cubic Mg3Au4Sn in Im-3m, cubic; r²SCAN; formation energy -0.43 eV atom⁻¹
tetragonal AgCd2AlSe4 in I-42m, tetragonal; HSE; theoretical bandgap 1.81 eV
VSe in P63/mmc, -2.4% biaxial strain in the (0001) plane; PBEsol+DMFT (remark: not the ground state); maximum PM-phase persistent d-shell moment 2.935 μ_B; largest instantaneous d-shell magnetic moment 3.091 μ_B
orthorhombic HgSn3Te3Se in Amm2, orthorhombic; GGA-PBEsol; min. optical phonon freq. at Γ (imag. as negative) 26.78 1/cm
cubic LiPdAl2 in Fm-3m, cubic; GGA-PBEsol; electron-phonon coupling strength λ 0.271; mean free path of electrons at 300 K 19.56 nm
Ta2WZrC4 in Cmmm; r²SCAN; near-Fermi-level density of states (DOS, window half-width ≈ 0.2 eV) 0.287 states/eV per atom
rhombohedral Sr2SbCl in R-3m, rhombohedral, on the lattice of Sr2AsCl; HSE12; theoretical bandgap 1.33 eV
Mg3TiIr4 in P4/mmm; r²SCAN; near-Fermi-level density of states (DOS, window half-width ≈ 0.2 eV) 0.362 states/eV per atom
trigonal ordered Al0.25Ga0.75OF in P3m1, trigonal; rVV10; electron effective mass 0.32 m_e
orthorhombic Nb2CSi in Imm2, orthorhombic; r2SCAN+rVV10+SOC; formation energy -0.30 eV atom⁻¹
triclinic Ti3PtS4Se2Te2 in P1, triclinic; r2SCAN+D3(BJ); min. optical phonon freq. at Γ (imag. as negative) 55.57 1/cm
YTeF in P63mc; r²SCAN; formation energy -2.74 eV atom⁻¹
CaYSn2 in P4/mmm; HSE; bulk modulus 52 GPa
tetragonal GeSi2 in I-4m2, tetragonal, -1.2% uniaxial strain along [001]; Tersoff (force field); E_strained − E_unstrained 0.952 meV atom⁻¹; uniaxial stress (tension positive) -1.211 GPa
rhombohedral Pt4Pd in R-3m, rhombohedral; r2SCAN+D3(BJ)-ATM; formation energy -0.02 eV atom⁻¹
trigonal In3GaAl2N6 in P3m1, trigonal, +1.2% biaxial strain in the (0001) plane; PET-OMAD-S (machine-learned potential); atomic volume 13.3 Å3/atom